rev-vdW-DF2 predicts that the reaction Al(N(CH3)2)* → Al* + N(CH3)2* on Al/Sc-terminated Al3Sc(111) (remark: this method puts whole depositions too far uphill) has a reaction energy at infinite separation of the adsorbed species of 0.00 eV. transition-state theory on optB88-vdW//r2SCAN+rVV10 predicts that the reaction O-H* + MoO2Cl2 → O-MoO2Cl* + HCl at a full inhibitor layer of butylphosphonic acid (bound by BuPO3H2 + OH* → PC4H10O3* + H2O; 3.3 per nm²) on amorphous HfO2 with 6.7 OH per 100 Å² of surface (at a gas pressure of 10 Pa, in a 1.19 nm² simulation cell) (remark: not checked against measurements; one patch of a glass that a learned potential made; with estimated vibrations) has a log10 of the rate constant from the adsorbed state in s⁻¹ at 400 °C of 6.7. PBEsol predicts that perovskite KTaO3 (stress-free, space group Pm-3m, pseudocubic axes a ≤ b ≤ c, single domain at 0 K and fixed strain) (remark: the same calculation in r2SCAN+rVV10 missed its lab check; the soft mode is very sensitive to the pseudopotentials) has an a-axis static dielectric constant of 321, a b-axis static dielectric constant of 335 and an ε_c(0) of 335. PBEsol on rescaled r2SCAN geometries gives cleavage on the (01-12) plane of Be (P63/mmc) (cut between atomic planes 0.44 Å apart, reconstructed in a cell of 2.26 × 10.60 Å) (remark: not checked against measurements) a Griffith work of fracture after relaxation (both fracture surfaces together, lowest-energy structure identified by r2SCAN) of 4.65 J m⁻². HSE06 gives wurtzite-structure ZnO containing 8.33 at.% lithium and 8.33 at.% indium relative to total cations (σ = 0, monodomain, single SQS configuration, Zn40Li4In4O48) (remark: not checked against measurements) a C11 of 191 GPa, a C12 of 107 GPa, a C13 of 88 GPa, a C33 of 166 GPa and a C44 of 41 GPa. HSE06+rVV10 on r2SCAN+rVV10 geometries gives one K atom on free-standing monolayer 1H-WSe2 with a vacancy of one W and three of its Se neighbours (cut from the upper face) (where it lands from above, in a periodic sheet of 77 atoms) an E_HOMO vs. vacuum level on the side with the atom of -4.57 eV and an ε_LUMO relative to E_vac on the atom's side of -3.80 eV. RPBE + harmonic transition-state theory on rescaled rev-vdW-DF2 geometries and vibrations predicts that inward diffusion of C at the Rh(100) surface (1.7 C atoms/nm², from its most stable site on the surface to that up to 2.15 Å deep) has a base-10 logarithm of the rate constant in s⁻¹ at 200 °C of -6.6, a base-10 logarithm of the rate constant in s⁻¹ at 300 °C of -3.2 and a base-10 logarithm of the rate constant in s⁻¹ at 400 °C of -0.8. PBEsol ΔSCF on r2SCAN+rVV10 geometries predicts that a C atom (in a molecule with no bond to the surface; bonded to 3 F and C) of intact adsorbed CF3COOH on a-Al2O3 functionalized with OH at 7.2 groups/nm² (0.90 nm⁻² coverage) (remark: not checked against measurements; one small patch, and a learned potential made the glass; the surface is metastable, as it has a lower form; at best metastable, as a reacted form is lower) has a BE(C 1s) − BE(C 1s, C bonded to 3 F and C in CF3COOH gas) of -1.21 eV. r2SCAN+rVV10 gives a free-standing ZrO2 slab (parent phase: polar orthorhombic Pca21, orientation: (001), cation layers: 6) (polar direction c, 27 Å² surface cell with 1 F⁻ attached to the positive face and 1 O exchanged for F on the negative face) (remark: not checked against measurements) a relative polar displacement (film center/bulk, along P_bulk) of 110 %, an absolute in-plane polar displacement of the cations with respect to the anions at mid-film of 0.009 angstrom and a relative cation–anion displacement at the centre of the film (positive for cations shifted towards the positive surface) of 0.319 angstrom. r2SCAN+rVV10 gives wurtzite Al0.75Sc0.25N with Y on 16.7% of the cation sites ((0001) film at -2% biaxial strain, one quasi-random Al28Sc12Y8N48 cell) (remark: this method missed its lab check) an in-plane optical dielectric constant (perpendicular to c) of 5.23 and an optical dielectric constant along the c-axis of 5.39. rev-vdW-DF2 gives H2/Ir(211) (remark: this method missed its lab check on binding energies; some starts fell apart, so it may be short-lived) a harmonic Gibbs free energy of adsorption at 10 Pa and 200 °C of 0.64 eV, a harmonic Gibbs free energy of adsorption at 10 Pa and 300 °C of 0.78 eV and a harmonic Gibbs free energy of adsorption at 10 Pa and 400 °C of 0.91 eV. r2SCAN on r2SCAN+rVV10 geometries gives MoSe2 (2H polytype, P63/mmc) containing 6.7×10²⁰ Cl atoms per cm³ on 2.08% of its Se lattice sites (non-SOC calculation, bulk layered phase, ordered array of charge-neutral dopants, undoped lattice constants from r2SCAN+rVV10) (remark: not checked against measurements; the sampled k-points may miss some valleys) a Fermi level position above the CBM (pristine host, same electron density, compensating jellium) of 0.133 eV.